Simulation summary

DFT (r2SCAN) gives a (001)-oriented surface of PuOF (plutonium oxyfluoride) (P4/nmm) (top layer F, then Pu) an outer atoms move out from slab middle (F) of -0.36 Å. DFT (r2SCAN) gives a (110)-oriented surface of B2Co9Si4 (I-42m) (top layer a half layer of CoSi2, then 2 Co) an outer atoms move out from slab middle (Co) of -0.22 Å and an outer atoms move out from slab middle (Si) of -0.03 Å. DFT (r2SCAN) predicts that the (011) surface of ZnSnAsP (I212121) (ending in half a plane of As over Zn) has an outer atoms move out from slab middle (As) of -0.21 Å. r2SCAN+U gives a (100)-oriented surface of La5O12V2 (C2) (top layer 2 La, then 4 O) an outer atoms move out from slab middle (La) of -0.22 Å. DFT (r2SCAN) predicts that a (310)-oriented surface of YBO3 (yttrium borate) (Cmcm) (top layer 2 B, then 2 O) has an outer atoms move out from slab middle (B) of -0.46 Å. DFT (r2SCAN) predicts that a (110)-oriented surface of Cu4NiSc5 (P4/mmm) (top layer Cu4NiSc5, then Cu4NiSc5) has an outer atoms move out from slab middle (Ni) of -0.33 Å and an outer atoms move out from slab middle (Cu) of -0.24 Å. DFT (r2SCAN) predicts that a (110)-oriented surface of AlIrMgTi (F-43m) (top layer AlIrMgTi, then AlIrMgTi) has an outer atoms move out from slab middle (Mg) of 0.82 Å, an outer atoms move out from slab middle (Ir) of -0.21 Å, an outer atoms move out from slab middle (Al) of -0.02 Å and an outer atoms move out from slab middle (Ti) of -0.09 Å. DFT (r2SCAN) gives a (10-11)-oriented surface of Li3As (lithium arsenide) (P63/mmc) (top layer Li, then 2 Li) an outer atoms move out from slab middle (Li) of -0.37 Å. DFT (r2SCAN) predicts that the (210) surface of α-MnSe (Fm-3m) (ending in MnSe over MnSe) has an outer atoms move out from slab middle (Mn) of -0.29 Å and an outer atoms move out from slab middle (Se) of 0.14 Å. DFT (r2SCAN) predicts that a (001)-oriented surface of ordered Ga1.75Al0.25O3 (P-1) (top layer O, then 2 Ga, O and O) has an outer atoms move out from slab middle (O) of 0.01 Å. DFT (r2SCAN) predicts that the (10-10) surface of Rb2HfF6 (P-3m1) (ending in Rb over F) has an outer atoms move out from slab middle (Rb) of -0.24 Å. DFT (r2SCAN) predicts that a (010)-oriented surface of CaCu2O4 (Pmna) (top layer a half layer of O, then Cu) has an outer atoms move out from slab middle (O) of -0.44 Å. DFT (r2SCAN) predicts that a (010)-oriented surface of CuF6Ru (P-1) (top layer F, then 2 F) has an outer atoms move out from slab middle (F) of 0.02 Å. DFT (r2SCAN) gives a (010)-oriented surface of Sc5Se5Si (C2/m) (top layer Sc5Se5Si, then Sc5Se5Si) an outer atoms move out from slab middle (Sc) of -0.16 Å and an outer atoms move out from slab middle (Si) of 0.07 Å. DFT (r2SCAN) gives the (130) surface of Ti2NbP (Cmcm) (ending in P over Nb) an outer atoms move out from slab middle (P) of 0.00 Å. DFT (r2SCAN) predicts that the (100) surface of half-Heusler HfRhSb (F-43m) (ending in half a plane of Rh over HfSb) has an outer atoms move out from slab middle (Rh) of -0.34 Å. r2SCAN+rVV10 gives a (011)-oriented surface of AsF7Pb (P-1) (top layer PbF, then F) an outer atoms move out from slab middle (F) of -0.01 Å and an outer atoms move out from slab middle (Pb) of -0.25 Å. DFT (r2SCAN) gives a (100)-oriented surface of BaO5PtSm2 (P4/mbm) (top layer Sm, then 2 O) an outer atoms move out from slab middle (Sm) of -0.24 Å. r2SCAN+rVV10 predicts that the (001) surface of K3NbS4 (Pnma) (ending in KS over 2 S, Nb and 2 K) has an outer atoms move out from slab middle (K) of 0.27 Å and an outer atoms move out from slab middle (S) of -0.18 Å. DFT (r2SCAN) predicts that a (110)-oriented surface of Cr3Sc2Si4 (P41212) (top layer Sc4CrSi4, then 2 Si) has an outer atoms move out from slab middle (Si) of 0.08 Å, an outer atoms move out from slab middle (Sc) of 0.02 Å and an outer atoms move out from slab middle (Cr) of -0.09 Å. DFT (r2SCAN) predicts that a (011)-oriented surface of CuKS3U (Cmcm) (top layer Cu, then 2 S) has an outer atoms move out from slab middle (Cu) of -0.40 Å. DFT (r2SCAN) gives a (103)-oriented surface of Cu2O5S2Sc2Sr3 (I4/mmm) (top layer a half layer of Sr, then S) an outer atoms move out from slab middle (Sr) of -0.49 Å. DFT (r2SCAN) predicts that a (100)-oriented surface of Lu2O4Zn (C2/m) (top layer O, then O and Lu) has an outer atoms move out from slab middle (O) of -0.12 Å. DFT (r2SCAN) gives the (100) surface of BaSn(AsO4)2 (C2/m) (ending in O over O) an outer atoms move out from slab middle (O) of 0.27 Å.